Computed values

Co₆Pd (C2/m, #12) by PW91 → density of states within about 0.2 eV of the Fermi energy 1.018 states/eV per atom, spin polarization near the Fermi level -74.30 %, maximum local spin moment 1.720 Bohr magnetons
NiZnSn2 (P-3m1), (11-20) surface, 8.3 Å film by LDA → density of states within about 0.2 eV of the Fermi energy 0.495 states/eV per atom
TaNbC₂ (P6̄m2, #187), (112̄0) surface plane, t_film = 3.7 Å by PBE+SOC → density of states within about 0.2 eV of the Fermi energy 0.304 states/eV per atom
HfTiGeSi₃, film, in (100) orientation,, with a thickness of about 9 Å, orientation given in the ordered crystal's own axes by LDA → density of states within about 0.2 eV of the Fermi energy 0.475 states/eV per atom
Cu₂PBr (R3m, #160), (112̄0) surface plane, t_film = 7.3 Å by PBE (remark: doubtful: the cells may differ in a second way, such as a distortion that only some of them made, so their differences needn't come from the stated change) → density of states within about 0.2 eV of the Fermi energy 0.146 states/eV per atom
orthorhombic PtSi (Pnma), (100) surface, 11.2 Å film by LDA → density of states within about 0.2 eV of the Fermi energy 0.284 states/eV per atom
rock-salt ZrN (Fm-3m), (001) surface, 11.5 Å film by WC → density of states within about 0.2 eV of the Fermi energy 0.339 states/eV per atom
CrB-type YSi (Cmcm) by PBE → density of states within about 0.2 eV of the Fermi energy 0.535 states/eV per atom, ⟨vF⟩ 4.317 10⁵ m/s